Simulation summary

inward transport of boron atoms at the (111)-oriented molybdenum surface (1.9 B atoms per nm², from the lowest-energy adsorption site to the lowest-energy subsurface site at depth ≤ 2.15 Å) was studied in r2SCAN+rVV10 + harmonic transition-state theory on rescaled rev-vdW-DF2 geometries and vibrations (remark: not checked against measurements; a whole plane shifted sideways, so it may depend on the slab's size), where its log10 of the rate constant in s⁻¹ (200 °C) equals -16.4, its log10 of the rate constant in s⁻¹ (300 °C) equals -11.5 and its log10 of the rate constant in s⁻¹ (400 °C) equals -8.0.

The reaction Si-O + NH3 → Si-NH2 + H-O of one molecule with one Si-O bond in Si₄₄O₆₆ model of amorphous SiOₓ with x = 1.5 (one bond picked for low TS energy, r = 1.64 Å, attacked Si coordination: 3 O + 1 Si, leaving O coordination: 2 Si, angle at leaving atom: 141°) was studied in transition-state theory on r2SCAN+rVV10 (remark: not checked against measurements; the glass is a bond-switching model; may be several orders of magnitude too high; no tunnelling or back reaction), where its log10 of the rate constant in s⁻¹ (once the molecule is beside the bond, 25 °C) equals -2.6 and its log10 of the rate per bond in s⁻¹ (in equilibrium with the gas at 1 bar, 25 °C) equals -3.7.

inward migration of boron at the Si/Ti-terminated (0001) surface of Ti₅Si₃ (2.1 B atoms per nm², from the lowest-energy adsorption site to the lowest-energy subsurface site at depth ≤ 2.15 Å) was studied in r2SCAN+rVV10 + harmonic transition-state theory on rescaled rev-vdW-DF2 geometries and vibrations (remark: not checked against measurements; the slab may have a lower magnetic state), where its log10 of the rate constant in s⁻¹ (200 °C) equals 10.0, its log10 of the rate constant in s⁻¹ (300 °C) equals 10.5 and its log10 of the rate constant in s⁻¹ (400 °C) equals 10.9.

outward diffusion of sulfur at the Si-terminated hexagonal MoSi₂(101̄1) surface (absorbed S (up to 2.15 Å deep) to adsorbed, each in its lowest-energy site, 1.4 atoms/nm²) was studied in RPBE + harmonic transition-state theory on rescaled rev-vdW-DF2 geometries and vibrations (remark: not checked against measurements; a host atom moved far off its site; metastable, as a structure with a displaced host atom lies over 1 eV lower; a lower minimum on the inner side makes the barrier from there higher; the saddle leads to a state with a displaced host atom), where its log10 of the rate constant in s⁻¹ (200 °C) equals 12.4, its log10 of the rate constant in s⁻¹ (300 °C) equals 12.4 and its log10 of the rate constant in s⁻¹ (400 °C) equals 12.5.

the gas-phase reaction CH3CH2N(CH3)CH3 → HN(CH3)2 + C2H4 was studied in transition-state theory on r2SCAN-D4//PBE0-D3(BJ) with Lindemann falloff (remark: the same calculation in ωB97M-V missed its lab check on main-group rates), where its log10 of the rate constant in s⁻¹ (300 °C, in 100 Pa of N2) equals -10.7.

Within transition-state theory on r2SCAN+rVV10, the reaction Ga-O + H2O → Ga-OH + H-O of one molecule with one Ga-O bond in vitreous InGaZnO₄ (for a representative 1.84 Å bond between the Ga under attack (bound to 4 O) and the leaving-group O (bound to 2 Ga and 1 Zn, at 115° and 122° to the bond)) (remark: not checked against measurements; a learned potential made the glass; other bonds change too; may be several orders of magnitude too high; the search is unsure in glasses with a metal; includes the molecule's move from another atom, where it may react more easily; the attacked bond doesn't fully break; a higher saddle may lie on the way; no tunnelling or back reaction) is found to have a log10 of the rate constant in s⁻¹ (once the molecule is beside the bond, 25 °C) of -5.2.

Within BEEF-vdW + harmonic transition-state theory on rescaled rev-vdW-DF2 geometries and vibrations, inward diffusion of N at the Si-terminated ZrSi2(021) surface (axes c < a < b, the most weakly bound atom of an adsorbed layer of 9.8 N atoms/nm² (6 per cell), with the others left on the surface, from its most stable site up to 2.58 Å deep to that 2.58 to 5.16 Å deep) (remark: not checked against measurements; the layer reconstructs the surface, and other reconstructions may be lower; metastable, as a structure with one of the layer's atoms under the surface lies lower) is found to have a log10 of the rate constant in s⁻¹ (200 °C) of -12.1, a log10 of the rate constant in s⁻¹ (300 °C) of -7.7 and a log10 of the rate constant in s⁻¹ (400 °C) of -4.7.

N diffusion into the Sc-terminated ScSi(010) surface (with c < a < b, 5.2 nitrogen atoms per square nanometre adsorbed (3 per cell), the most weakly bound one diffusing in from its most stable surface site to its most stable site up to 2.15 Å deep, the others staying on the surface) was studied in RPBE + harmonic transition-state theory on rescaled rev-vdW-DF2 geometries and vibrations (remark: not checked against measurements; a lower route may have been missed), where its log10 of the rate constant in s⁻¹ (200 °C) equals 6.0, its log10 of the rate constant in s⁻¹ (300 °C) equals 7.2 and its log10 of the rate constant in s⁻¹ (400 °C) equals 8.0.

The reaction Si-C + HBr → Si-Br + H-C of one molecule with one Si-C bond in amorphous SiC:H with a hydrogen content of 42 at.% (simulation cell Si₄₀C₄₄H₆₀) (single 1.88 Å Si–C bond, a low-TS choice, attacked Si linked to 3 C and 1 Si, leaving C linked to 2 H and 2 Si at angles of 111°, 111° and 112° to the bond) was studied in transition-state theory on r2SCAN+rVV10 (remark: not checked against measurements; the glass is a bond-switching model; may be several orders of magnitude too high; no tunnelling or back reaction), where its log10 of the rate constant in s⁻¹ (once the molecule is beside the bond, 25 °C) equals -0.6 and its log10 of the rate per bond in s⁻¹ (in equilibrium with the gas at 1 bar, 25 °C) equals -3.6.

The reaction Sn-O + H2 → Sn-H + H-O of one molecule with one Sn-O bond in vitreous SnO₂ (single 2.05 Å bond picked for low TS energy, attacked Sn 5-fold coordinated by O, leaving O 3-fold coordinated by Sn with its other bonds at 102° and 131° to this one) was studied in transition-state theory on r2SCAN+rVV10 (remark: not checked against measurements; a learned potential made the glass; other bonds change too; the search is unsure in glasses with a metal; reducing the cations instead may be far more favourable; the H passes by way of another atom; the attacked bond doesn't fully break; no tunnelling or back reaction), where its log10 of the rate constant in s⁻¹ (once the molecule is beside the bond, 400 °C) equals 11.9, its log10 of the rate per bond in s⁻¹ (in equilibrium with the gas at 1 bar, 400 °C) equals 2.2, its log10 of the rate constant in s⁻¹ (once the molecule is beside the bond, 900 °C) equals 12.2 and its log10 of the rate per bond in s⁻¹ (in equilibrium with the gas at 1 bar, 900 °C) equals 4.0.

The reaction Ge-Se + NH3 → Ge-NH2 + H-Se of one molecule with one Ge-Se bond in amorphous GeSe (at one 2.43 Å bond picked for a low transition state, with the attacked Ge bonded to 2 Se and 2 Ge, and the leaving Se to 2 Ge at an angle of 94° to the bond) was studied in transition-state theory on r2SCAN+rVV10 (remark: not checked against measurements; a learned potential made the glass; may be several orders of magnitude too high; the highest of 2 saddles; no tunnelling or back reaction), where its log10 of the rate constant in s⁻¹ (once the molecule is beside the bond, 25 °C) equals -8.9 and its log10 of the rate per bond in s⁻¹ (in equilibrium with the gas at 1 bar, 25 °C) equals -11.5.

outward diffusion of S at the Ti(0001) surface (1.9 S atoms/nm², from its most stable site 2.15 to 4.3 Å deep to that up to 2.15 Å deep) was studied in rev-vdW-DF2 + harmonic transition-state theory (remark: not checked against measurements; magnetic, but relaxed without spin), where its log10 of the rate constant in s⁻¹ (200 °C) equals -3.4, its log10 of the rate constant in s⁻¹ (300 °C) equals -0.6 and its log10 of the rate constant in s⁻¹ (400 °C) equals 1.4.

Within transition-state theory on r2SCAN+rVV10, the reaction Ga-O + H2S → Ga-SH + H-O of one molecule with one Ga-O bond in vitreous Ga₂O₃ (single 1.91 Å bond picked for low TS energy, attacked Ga 5-fold coordinated by O, leaving O 3-fold coordinated by Ga with its other bonds at 120° and 121° to this one) (remark: not checked against measurements; a learned potential made the glass; other bonds change too; may be several orders of magnitude too high; the search is unsure in glasses with a metal; rough, as the saddle's unstable mode wasn't resolved; the attacked bond doesn't fully break; no tunnelling or back reaction) is found to have a log10 of the rate constant in s⁻¹ (once the molecule is beside the bond, 25 °C) of 1.9 and a log10 of the rate per bond in s⁻¹ (in equilibrium with the gas at 1 bar, 25 °C) of -6.8.

Within r2SCAN+rVV10 + harmonic transition-state theory on rescaled rev-vdW-DF2 geometries and vibrations, inward diffusion of H at the Ru(10-11) surface (1.5 H atoms/nm², from its most stable site on the surface to that up to 2.15 Å deep, no tunneling) (remark: the same calculation in rev-vdW-DF2 missed its lab check) is found to have a log10 of the rate constant in s⁻¹ (200 °C) of -5.0, a log10 of the rate constant in s⁻¹ (300 °C) of -1.9 and a log10 of the rate constant in s⁻¹ (400 °C) of 0.3.

outward hopping of O atoms at the NiSi(010) surface with Ni/Si termination (axes b < a < c, outward move of the weakest-bound O from an adlayer of 10.4 atoms/nm² (6 per cell), from its most stable site no more than 2.15 Å below the surface to the most stable surface site, other O atoms left on the surface) was studied in rev-vdW-DF2 + harmonic transition-state theory (remark: not checked against measurements; a whole plane shifted sideways, so it may depend on the slab's size; metastable, as a structure with another adatom moved lies lower), where its log10 of the rate constant in s⁻¹ (200 °C) equals 1.5, its log10 of the rate constant in s⁻¹ (300 °C) equals 3.5 and its log10 of the rate constant in s⁻¹ (400 °C) equals 4.9.

Within BEEF-vdW + harmonic transition-state theory on rescaled rev-vdW-DF2 geometries and vibrations, inward transport of hydrogen atoms at the (100)-oriented copper surface (most weakly bound H of a 15.4 atoms/nm² adlayer (9 per cell), others left on the surface, from its most stable surface site to the most stable site up to 2.15 Å deep, no tunneling) (remark: not checked against measurements; a lower minimum on the outer side makes the barrier from there higher; rough, as the saddle is mainly a motion of other atoms; the saddle leads to a state with another adatom moved) is found to have a log10 of the rate constant in s⁻¹ (200 °C) of 11.7, a log10 of the rate constant in s⁻¹ (300 °C) of 11.9 and a log10 of the rate constant in s⁻¹ (400 °C) of 12.1.